crystal	case	theory	remark	result
amorphous InGaZnO4 of low density (5.24 g/cm³)	12 O atoms (those within 4 Å of the defect) at an O vacancy (charge +2; the missing O was bonded to 1 Ga and 2 Zn; nearest metals Zn at 1.9 Å, Zn at 2.0 Å, Ga at 2.2 Å, Zn at 3.3 Å and Ga at 3.5 Å)	DFT (r2SCAN)	not checked against measurements; a learned potential made the glass; without the cell's charged background, about 0.2 eV higher per unit of positive charge	average O 1s XPS binding-energy shift (initial-state approximation, referenced to the same atoms without the defect) 0.29 eV
amorphous In-Ga-Zn-O (In:Ga:Zn = 5:1:6)	11 non-hydroxyl O atoms (those within 4 Å of the defect) at interstitial H (charge +1; as a hydroxyl; nearest metals Zn at 2.6 Å, Zn at 2.6 Å, In at 2.6 Å, Zn at 2.8 Å and Zn at 2.8 Å)	DFT (r2SCAN)	not checked against measurements; a learned potential made the glass; includes a lasting rearrangement of the glass; without the cell's charged background, about 0.2 eV higher per unit of positive charge	average O 1s XPS binding-energy shift (initial-state approximation, referenced to the same atoms without the defect) 0.04 eV
amorphous In-Ga oxide (In:Ga = 2:1)	11 O atoms (those within 4 Å of the defect) at interstitial H (charge -1; as H on metal; nearest metals Ga at 1.5 Å, Ga at 2.6 Å, Ga at 2.9 Å, In at 2.9 Å and In at 3.3 Å)	DFT (r2SCAN)	not checked against measurements; a learned potential made the glass; usually not the lowest form at this charge; includes a lasting rearrangement of the glass; without the cell's charged background, about 0.2 eV higher per unit of positive charge	average O 1s XPS binding-energy shift (initial-state approximation, referenced to the same atoms without the defect) -0.25 eV
amorphous In-Ga-Zn-O (In:Ga:Zn = 2:1:1)	12 O atoms (those within 4 Å of the defect) at an O vacancy (charge 0; the missing O was bonded to 2 In and 2 Zn; nearest metals Zn at 1.6 Å, In at 1.9 Å, In at 2.2 Å, Zn at 2.4 Å and In at 3.5 Å)	DFT (r2SCAN)	not checked against measurements; a learned potential made the glass	average O 1s XPS binding-energy shift (initial-state approximation, referenced to the same atoms without the defect) 0.20 eV
amorphous In-Zn-O with In:Zn = 5:1	8 O atoms (those within 4 Å of the defect) at interstitial H (charge -1; as H on metal; nearest metals In at 1.9 Å, In at 1.9 Å, In at 2.1 Å, In at 3.0 Å and In at 3.2 Å)	DFT (r2SCAN)	not checked against measurements; a learned potential made the glass; usually not the lowest form at this charge; without the cell's charged background, about 0.2 eV higher per unit of positive charge	average O 1s XPS binding-energy shift (initial-state approximation, referenced to the same atoms without the defect) -0.13 eV
amorphous HfO2 film on amorphous InGaZnO4	model's 5 O atoms bonded to one Ga, one In and one Zn in the amorphous InGaZnO4 in a stack	PBEsol on HSE06 geometries	atoms' shifts narrowly missed their lab check; one small model of the interface	average initial-state oxygen 1s core-level binding energy shift with respect to the mean line position within the amorphous InGaZnO4 -0.38 eV; lower end of the range of initial-state O 1s binding energy shifts from the average line inside the amorphous InGaZnO4 -0.72 eV; highest initial-state contribution to the oxygen 1s binding-energy shift relative to the mean line inside the a-InGaZnO4 0.00 eV
amorphous In-Ga-Zn-O (In:Ga:Zn = 2:3:1)	13 non-hydroxyl O atoms (those within 4 Å of the defect) at interstitial H (charge +1; as a hydroxyl; nearest metals Ga at 2.6 Å, In at 2.6 Å, Ga at 2.7 Å, In at 2.8 Å and In at 3.0 Å)	DFT (r2SCAN)	not checked against measurements; a learned potential made the glass; without the cell's charged background, about 0.2 eV higher per unit of positive charge	average O 1s XPS binding-energy shift (initial-state approximation, referenced to the same atoms without the defect) 0.12 eV
Ge(001)–SiO2 interface	model's 16 O atoms bonded to one Ge and one Si in the amorphous SiO2 in a stack	PBEsol on HSE06 geometries	atoms' shifts narrowly missed their lab check; one small model of the interface	average initial-state oxygen 1s core-level binding energy shift with respect to the mean line position within the amorphous SiO2 0.02 eV; lower end of the range of initial-state O 1s binding energy shifts from the average line inside the amorphous SiO2 -0.17 eV; highest initial-state contribution to the oxygen 1s binding-energy shift relative to the mean line inside the a-SiO2 0.26 eV
Al-incorporated HfO2/SiO2 on Si(001)	model's 2 O atoms bonded to one Al and one Si in the amorphous HfO2 in a stack	PBEsol on HSE06 geometries	atoms' shifts narrowly missed their lab check; one small model of the interface; includes this model's interface dipole	mean O 1s binding energy shift in the initial-state approximation with respect to the average line position within the amorphous SiO2 on top of the channel -0.03 eV; minimum initial-state O 1s core-level shift relative to the mean binding energy inside the amorphous SiO2 on the top surface of the channel -0.11 eV; maximum O 1s BE shift without core-hole relaxation, w.r.t. the mean inside the a-SiO2 on the channel's top side 0.05 eV
amorphous In-Ga-Zn-O (In:Ga:Zn = 2:2:1)	11 O atoms (those within 4 Å of the defect) at interstitial H (charge -1; as H on metal; nearest metals In at 1.8 Å, Ga at 2.7 Å, In at 2.9 Å, Ga at 3.3 Å and Ga at 3.7 Å)	DFT (r2SCAN)	not checked against measurements; a learned potential made the glass; usually not the lowest form at this charge; includes a lasting rearrangement of the glass; without the cell's charged background, about 0.2 eV higher per unit of positive charge	average O 1s XPS binding-energy shift (initial-state approximation, referenced to the same atoms without the defect) -0.02 eV
amorphous HfO2 film on amorphous Al2O3	model's 2 O atoms bonded to two Al and two Hf in the amorphous HfO2 in a stack	PBEsol on HSE06 geometries	atoms' shifts narrowly missed their lab check; one small model of the interface	average initial-state oxygen 1s core-level binding energy shift with respect to the mean line position within the amorphous HfO2 0.64 eV; lower end of the range of initial-state O 1s binding energy shifts from the average line inside the amorphous HfO2 0.59 eV; highest initial-state contribution to the oxygen 1s binding-energy shift relative to the mean line inside the a-HfO2 0.68 eV
amorphous In-Ga-Zn-O (In:Ga:Zn = 1:1:4)	14 non-hydroxyl O atoms (those within 4 Å of the defect) at interstitial H (charge +1; as a hydroxyl; nearest metals Zn at 2.5 Å, In at 2.6 Å, Ga at 2.7 Å, In at 2.8 Å and Zn at 2.9 Å)	DFT (r2SCAN)	not checked against measurements; a learned potential made the glass; without the cell's charged background, about 0.2 eV higher per unit of positive charge	average O 1s XPS binding-energy shift (initial-state approximation, referenced to the same atoms without the defect) -0.04 eV
amorphous In-Ga-Zn oxide (In:Ga:Zn = 10:1:1)	13 O atoms (those within 4 Å of the defect) at interstitial H (charge -1; as H on metal; nearest metals In at 1.9 Å, In at 2.3 Å, In at 2.9 Å, Ga at 3.1 Å and Ga at 3.4 Å)	DFT (r2SCAN)	not checked against measurements; a learned potential made the glass; usually not the lowest form at this charge; without the cell's charged background, about 0.2 eV higher per unit of positive charge	average O 1s XPS binding-energy shift (initial-state approximation, referenced to the same atoms without the defect) -0.01 eV
amorphous In-Ga-Zn-O (In:Ga:Zn = 4:2:3)	11 O atoms (those within 4 Å of the defect) at interstitial H (charge -1; as H on metal; nearest metals In at 1.8 Å, In at 2.1 Å, Zn at 2.5 Å, Ga at 2.5 Å and Zn at 3.2 Å)	DFT (r2SCAN)	not checked against measurements; a learned potential made the glass; usually not the lowest form at this charge; without the cell's charged background, about 0.2 eV higher per unit of positive charge	average O 1s XPS binding-energy shift (initial-state approximation, referenced to the same atoms without the defect) -0.11 eV
amorphous In-Ga-O with In:Ga = 3:1	8 non-hydroxyl O atoms (those within 4 Å of the defect) at interstitial H (charge +1; as a hydroxyl; nearest metals In at 2.5 Å, In at 2.7 Å, In at 2.7 Å, In at 2.9 Å and In at 3.2 Å)	DFT (r2SCAN)	not checked against measurements; a learned potential made the glass; without the cell's charged background, about 0.2 eV higher per unit of positive charge	average O 1s XPS binding-energy shift (initial-state approximation, referenced to the same atoms without the defect) 0.09 eV
amorphous In-Ga-Zn-O (In:Ga:Zn = 2:1:2)	12 O atoms (those within 4 Å of the defect) at an O vacancy holding one H (charge -1; as H on metal; the missing O was bonded to 2 In and 2 Zn; nearest metals In at 2.2 Å, In at 2.2 Å, Zn at 2.5 Å, Zn at 2.9 Å and Zn at 3.0 Å)	DFT (r2SCAN)	not checked against measurements; a learned potential made the glass; it may ionize in a larger cell; metals trap two of the electrons, and in HSE06 such forms are almost never as stable as charge +1; includes a lasting rearrangement of the glass; without the cell's charged background, about 0.2 eV higher per unit of positive charge	average O 1s XPS binding-energy shift (initial-state approximation, referenced to the same atoms without the defect) -0.03 eV